Calculated properties

With r2SCAN+rVV10, we obtain for the (0001) face of rhombohedral TaNi$_3$ (R$\bar{3}$m, no. 166) (t$_{film}$ = 12.8 Å) a γ$_{surf}$ of 2.71 J m-2. Calculations on the (110) face of monoclinic CoCr$_2$Se$_4$ (C2/m, no. 12) (t$_{film}$ = 6.8 Å) with DFT (r2SCAN) yield a net spin moment of 1.00 μB per atom. Calculations on an ultrathin sheet of monoclinic Ti$_2$ZrMoTe$_8$ (P2/m, no. 10) (1-layer) with DFT (LDA) (remark: not the ground state; doubtful: the run may have ended in a false, metastable or unconverged electronic or spin state) yield a net spin moment of 0.04 μB per atom. With vdW-DF2, we obtain for $\mathrm{Pt_{Pd}}$ in orthorhombic NbPdSi (Pnma, no. 62) (substituted fraction x = 1/8) an electronic DOS in a window of about ±0.4 eV centered on the Fermi energy of 0.566 states/eV per atom. Calculations on Ru2Ni6Si3Ge (Pm) with DFT (r2SCAN) yield a density ρ of 8.429 g/cm³, a mean nearest-neighbor separation of 2.299 Å, a lattice parameter along the a axis of 5.576 Å, a b lattice parameter of 3.613 Å, a lattice constant c of 6.955 Å and a conventional unit cell angle β of 90.10 degrees. With MS2, we obtain for tetragonal YSc$_4$N$_5$ (I4/m, no. 87) (remark: doubtful) an electron effective mass of 0.22 m_e. Calculations on a sheet of SrO4Cl2 (Ccce) (2 layers) with PBEsol+D3 yield an electron effective mass of 0.70 m_e. With rVV10, we obtain for $\mathrm{P_{S}}$ (site 1 of 3) in trigonal TiPt$_4$S$_3$Se$_7$ (P3m1, no. 156) (substituted fraction x = 1/9) an electronic DOS in a window of about ±0.4 eV centered on the Fermi energy of 0.312 states/eV per atom. Calculations on $\mathrm{Au_{Rh}}$ in C15 LaRh$_2$ (substituted fraction x = 1/16) with DFT-PBEsol (remark: doubtful: the average over energy may be far from the value at the Fermi level itself, and can even change the other way) yield an electronic DOS in a window of about ±0.4 eV centered on the Fermi energy of 0.607 states/eV per atom. Calculations on the (10$\bar{1}$0) face of trigonal Ba$_2$SrS$_3$ (P$\bar{3}$m1, no. 164) (t$_{film}$ = 3.8 Å) with DFT (LDA) yield an ionization potential of 3.72 eV. With HSE12, we obtain for Fe substituting for Ru in Ba3Ru2NiO9 (P-3m1) (1 in 4) (remark: not the ground state) a theoretical width of the largest electronic gap close to E$_F$ of 0.684 eV, a theoretical energy separation between the highest filled and lowest empty states of 0.684 eV, a total magnetization of the cell of 16 Bohr magnetons and a maximum site-projected spin moment of 3.270 Bohr magnetons. Calculations on $\mathrm{Re_{Pt}}$ in hexagonal Pt$_2$Si$_3$ (P6$_3$/mmc, no. 194) (x_Re = 25%) with v2-sregTM yield an electronic DOS in a window of about ±0.4 eV centered on the Fermi energy of 0.382 states/eV per atom.